## tantalum ditelluride [R-3m, #166]
r2SCAN+rVV10 results
M_tot (monolayer): 0.35 μB per formula unit
layer thickness d (between outermost atomic centres): 3.60 angstrom
single-layer strain on separation from the parent crystal: 0.3 %
interlayer spacing in the crystal: 7.04 angstrom
d_min (interlayer, atom to atom): 4.03 angstrom

## manganese chromium selenide (Mn2CrSe6) [C2/m, #12]
r2SCAN+rVV10 results
M_tot (monolayer): 8.36 μB per formula unit
layer thickness d (between outermost atomic centres): 2.94 angstrom
single-layer strain on separation from the parent crystal: -1.3 %
interlayer spacing in the crystal: 5.94 angstrom
d_min (interlayer, atom to atom): 3.67 angstrom

## C10H16CaCuO10 [P-1]
r2SCAN+rVV10 results
M_tot (monolayer): 1 μB per formula unit
layer thickness d (between outermost atomic centres): 8.97 angstrom
interlayer spacing in the crystal: 7.87 angstrom
d_min (interlayer, atom to atom): 2.02 angstrom

## copper vanadium selenide (Cu2VSe4) [P-42m, #111]
r2SCAN+rVV10 results
M_tot (monolayer): 0.82 μB per formula unit
layer thickness d (between outermost atomic centres): 2.73 angstrom
single-layer strain on separation from the parent crystal: 0.0 %
interlayer spacing in the crystal: 5.31 angstrom
d_min (interlayer, atom to atom): 3.68 angstrom